DFT results

[r2SCAN shifted to the HSE06 gap] trigonal Cs3EuO6Sb2 (P-3m1): refractive index in the long-wavelength limit = 1.90, clamped-ion dielectric permittivity ε(∞) = 3.61, refractive index at 589 nm = 2.08, long-wavelength Δn = 0.111, Δn(589 nm) = 0.224, threshold energy for direct absorption of 1 per micrometer = 2.46 eV
[r2SCAN meta-GGA] Zr2IrIn (P4/mmm): In NQCC (absolute value) = 254 MHz, highest In NQR frequency = 42.3 MHz
[r2SCAN meta-GGA] GdBe13 (Fm-3c): mean Gd Bader volume = 16.5 Å^3, mean Be Bader volume = 9.0 Å^3
[r2SCAN meta-GGA] hexagonal CuInTi (P63/mmc): ε_2^inter(0.5 eV) = 26, ε_2^inter(0.75 eV) = 31, ε_2^inter(1 eV) = 27, ε_2^inter(1.25 eV) = 25, ε_2^inter(1.5 eV) = 24, ε_2^inter(2 eV) = 17
[r2SCAN meta-GGA] orthorhombic Co2SnZr2 (Cmmm): largest spin magnetic moment in an atom-centered sphere = 1.22 μ_B
[r2SCAN+U] tetragonal Fe8O23Sr8: wavelength of the reflectance dip = 530 nm, reflectivity at the dip wavelength = 20 %
[r2SCAN+rVV10 shifted to the HSE06 gap] La7TcBr12 (R-3): calculated blueshift of the absorption onset from the bandgap = 0.00 eV, threshold energy for direct absorption of 10 per micrometer = 0.42 eV, direct-transition absorption coefficient α(589 nm) = 11 per μm, ideal solar cell efficiency for a 0.5 μm thick absorber with direct absorption only = 9.1 %
[r2SCAN+rVV10] monoclinic As3Sn2Zn (Cc): enthalpy of formation = -0.09 eV/atom
[r2SCAN+rVV10] triclinic C28H24N2S2 (P-1): mean C Bader volume = 10.6 Å^3, mean H Bader volume = 6.8 Å^3, mean N Bader volume = 16.1 Å^3, mean S Bader volume = 26.2 Å^3
[r2SCAN meta-GGA] tetragonal BaHo2O5Pd (P4/mbm): valence-band hole effective mass within the ab plane = 3.3 m_0, m_h* (∥ c) = 2.4 m_0
[r2SCAN meta-GGA] tetragonal Pd7SbTe2 (I4/mmm): zz component of the Sb electric-field-gradient tensor in its principal axis system = -3.01 ×10²¹ V/m², quadrupole asymmetry parameter for antimony = 0.00, Sb NQCC (absolute value) = 39.6 MHz, highest Sb NQR frequency = 11.9 MHz, zz component of the Te electric-field-gradient tensor in its principal axis system = 5.88 ×10²¹ V/m², quadrupole asymmetry parameter for tellurium = 0.00
[r2SCAN+rVV10] monoclinic Au2La6NS (P21/c): total magnetic moment per atom = 0.08 μ_B/atom